{"formula": "methylated amorphous SiO₂ with 2.8 Si-CH₃/nm² and 1.4 OH/nm² (model of SiOCH)", "case": "reaction O-H* + MoCl5 → O-MoCl4* + HCl at a full inhibitor layer of acetic acid (bound by AcOH + OH* → C2H3O2* + H2O; 0.7 per nm²), A = 1.45 nm², P = 10 Pa", "xc": "transition-state theory on optB88-vdW//r2SCAN+rVV10", "remark": "not checked against measurements; one patch of a glass that a learned potential made; the slab may have a lower form; with estimated vibrations", "log₁₀ of the net reaction rate per surface site (s⁻¹) at 250 °C, side reactions ignored": -14.9, "log₁₀ of the net reaction rate per surface site (s⁻¹) at 400 °C, side reactions ignored": -11.8, "log₁₀ of the net reaction rate per surface site (s⁻¹) at 550 °C, side reactions ignored": -9.8}
{"formula": "amorphous Si₃N₄, surface groups: 4.3 NH₂/nm² + 4.3 NH/nm²", "case": "reaction [C2H3O2]* + MoO2(acac)2 → acac* + [C2H3O2]MoO2(acac) (MoO2(acac)2 = bis(acetylacetonato)dioxomolybdenum) at a full inhibitor layer of acetic acid (bound by AcOH + NH2* → C2H3O2* + NH3; 4.3 per nm²), less one molecule per cell,, A = 1.16 nm², P = 10 Pa", "xc": "transition-state theory on HSE06-D3(BJ)//r2SCAN+rVV10", "remark": "not checked against measurements; a higher saddle may lie on the way; a structure isn't fully relaxed; crowded by its periodic images; from a constrained structure, not a true saddle; its edge-sharing tetrahedra may be unusually reactive; one patch of a glass that a learned potential made; the slab has a lower form; with estimated vibrations", "log₁₀ of the net reaction rate per surface site (s⁻¹) at 150 °C, side reactions ignored": -34.5, "log₁₀ of the net reaction rate per surface site (s⁻¹) at 250 °C, side reactions ignored": -28.7, "log₁₀ of the net reaction rate per surface site (s⁻¹) at 350 °C, side reactions ignored": -24.7}